{"compound": "fluorinated wurtzite ZnO(10-10) with 11.9 F/nm²", "system": "reaction Zn* + 2 F* + 2 Hdmae(g) → Zn vacancy + Zn(dmae)2(g) + 2 HF(g) (dmae = 2-dimethylaminoethoxide) at a top Zn atom (originally bonded to 4 F and 1 O), 1.34 nm² slab cell", "method": "HSE06-D3(BJ)//r2SCAN+rVV10", "remark": "r2SCAN+rVV10 missed its lab check on which materials etch; the surface is metastable, as it has a lower form", "ΔE_rxn per atom removed (overall reaction) [eV]": 2.26}
{"compound": "rhombohedral YOF", "space_group": "R-3m", "system": "interstitial C", "method": "DD-RSH-CAM", "nearest-neighbour distance d_NN of C (neighbour: O), charge +4 [Å]": 1.25, "nearest-neighbour distance d_NN of C (neighbour: O), charge +2 [Å]": 1.29, "nearest-neighbour distance d_NN of C (neighbour: O), charge +1 [Å]": 1.41, "nearest-neighbour distance d_NN of C (neighbour: O), charge 0 [Å]": 1.51}
{"compound": "the reaction RuCp2* → Ru(Cp)* + (Cp)* on Ru(0001) precovered with 5.0 O per nm²", "system": "1.59 nm² cell", "method": "r2SCAN+rVV10//rev-vdW-DF2", "remark": "the same calculation in rev-vdW-DF2 missed its lab check on clean surfaces' barriers; DFT didn't follow the whole path; the clean surface's value is doubtful", "transition-state destabilization relative to the clean surface, both energies referenced to the gas (positive = less stable) [eV]": 0.33}
{"compound": "the aqueous oxidation of the Si-Si bond of SiH2(OH)-SiH3 (a cluster model of silicon) by HO2⁻", "system": "3 further explicit waters, etchant at 1 mol/L, multistep oxidation", "method": "PBE0-D3(BJ)/SMD//B3LYP-D4", "remark": "this method missed its lab check", "maximum Gibbs energy rise from the reactants or any minimum to a later transition state at 25 °C [kJ mol⁻¹]": 33.9, "log10 k (Eyring, per bond, k in s⁻¹, 25 °C, 1 M etchant)": 6.9}
{"compound": "amorphous In-Zn oxide (In:Zn = 1:2)", "system": "Zn atom (with a share of the trapped electrons; neighbours O at 1.96, 2.06 and 2.07 Å; nearest metal In at 2.62 Å; 2.63 Å from the defect) at interstitial H (charge -1; as a hydroxyl; nearest metals Zn at 2.3 Å, Zn at 2.6 Å, Zn at 2.6 Å, Zn at 2.6 Å and Zn at 2.7 Å)", "method": "r2SCAN ΔSCF", "remark": "not checked against measurements; a learned potential made the glass; it may ionize in a larger cell; metals trap two of the electrons, and in HSE06 such forms are almost never as stable as charge +1; without the cell's charged background, about 0.2 eV higher per unit of positive charge", "ΔBE(Zn 2p) relative to the Zn mean in the defect-free film [eV]": -0.03}
{"compound": "SbS(g) + e⁻ → Sb(g) + S⁻(g)", "method": "ωB97M-V//ωB97X-D3(BJ)", "remark": "not checked against measurements", "thermodynamic energy threshold E_thr at 0 K [eV]": 1.48}
{"compound": "O vacancy with added F near the interface of SiO2 on the polar faces of GaN", "system": "Ga-face (0001) GaN/a-SiO2 interface 1, 0.7 Å into the SiO2", "method": "HISS", "remark": "one site in one model; not checked against measurements", "defect passivation energy with a reservoir of F2 molecules and a mid-gap Fermi level in GaN (negative for an exothermic reaction) [eV]": -5.73, "passivation reaction energy (negative if exothermic) from HF, releasing 1/2 H2 (Fermi level at mid-gap of GaN) [eV]": -2.69}
{"compound": "amorphous CaMgSi2O6", "system": "reaction Mg-O + H2O → Mg-OH + H-O of one molecule with one Mg-O bond, at one 1.97 Å bond picked as typical, with the attacked Mg bonded to 6 O, and the leaving O to 1 Si, 1 Mg and 1 Ca at angles of 101° and 129° to the bond", "method": "transition-state theory on r2SCAN+rVV10", "remark": "not checked against measurements; a learned potential made the glass; other bonds change too; may be several orders of magnitude too high; the search is unsure in glasses with a metal; includes the molecule's move from another atom, where it may react more easily; the attacked bond doesn't fully break; no tunnelling or back reaction", "log10(k/s⁻¹) at 25 °C, with the molecule already next to the bond": -9.0}
{"compound": "the reaction SiN* → N* + Si* on Al-terminated θ-CuAl2(001)", "method": "optB88-vdW//rev-vdW-DF2", "remark": "not checked against measurements", "reaction energy with each species adsorbed separately [eV]": -0.87}
{"compound": "wurtzite AlN", "space_group": "P63mc", "system": "Fe on Al's site, charge -1, 4 unpaired electrons, no free-carrier scattering, 1e20 defects/cm³", "method": "r2SCAN + T-matrix and Boltzmann transport", "remark": "this method missed its lab check on dopants that give free carriers; the defect's scattering is probably a little low; leaves out scattering by the defect's spin or reorientation", "κ_L (⊥ c, 300 K) [W/(m·K)]": 154, "phonon thermal conductivity parallel to the c-axis at room temperature [W/(m·K)]": 151}
{"compound": "carbon at the coincidence-lattice interface of ruthenium (0001) with the nitrogen-terminated (111) face of TiN", "system": "optimal segregation site, A = 1.01 nm² per solute, coincidence lattice of 16:13 surface meshes, azimuthal rotation 13.9°, TiN strained by 0.3% and 0.3%", "method": "r²SCAN", "remark": "an idealized interface, with no sites tried inside the TiN", "nearest Ru neighbor distance of the C solute [Å]": 1.95, "C solute charge from Bader analysis [e]": -0.85, "Voronoi volume V_V of solute C [Å3]": 8.3}
{"compound": "gas-phase ligand-exchange reaction HfF4 + Al(C2H5)3 → Hf(C2H5)F3 + Al(C2H5)2F", "method": "CCSD(T)//ωB97X-D3(BJ)", "remark": "not checked against measurements", "enthalpy of reaction at 298 K [kJ mol⁻¹]": 9.2}
{"compound": "aqueous cleavage of the Si-H bond of Si(SiH3)3-H (a cluster model of silicon) by two HF", "system": "direct mechanism with no adduct intermediate, 3 additional explicit waters, preformed etchant complex at 1 mol/L", "method": "r2SCAN-D4/SMD//B3LYP-D4", "remark": "this method missed its lab check; the change with temperature is unreliable", "log10 of the per-bond transition state theory rate in s⁻¹ at 80 °C with 1 M preformed etchant complex": -1.9}
{"compound": "otherwise H-covered 4H-SiC(0001)", "system": "reaction NH3(g) → NH2* + H* (dissociative adsorption) at two neighbouring top atoms (bare Si and bare Si), 0.98 nm² cell", "method": "ωB97M-V//r2SCAN+rVV10", "remark": "not checked against measurements; its electronic state is in doubt", "adsorption energy before reaction (negative if bound) [eV]": -2.17, "reaction energy ΔE, separated reactants → product [eV]": -4.17}
{"compound": "substrate-free HfO2 film with a thickness of 8 cation layers, cut parallel to the (101) plane of the polar Pca21 crystal", "system": "polarized along c, with NH2⁻ and H⁺ bound to the positive and negative surfaces respectively, each at a coverage of 1 per 36 Å²", "method": "r2SCAN+rVV10", "remark": "not checked against measurements", "average bond length d_avg in cation layer 7 counted from the face on the positive side of the polarization [Å]": 2.124, "average bond length d_avg in cation layer 8 counted from the face on the positive side of the polarization [Å]": 2.065}
{"compound": "Al(N(CH3)2)2* + Ta(CH3)3Cl2* → Al(N(CH3)2)2Cl* + Ta(CH3)3Cl* on the Al-terminated Al3Ta(110) surface", "method": "harmonic transition-state theory on RPBE//rev-vdW-DF2", "remark": "the program warned about an electronic state", "300 °C reverse rate constant per site at unit coverages, log10(k/s⁻¹)": -2.6}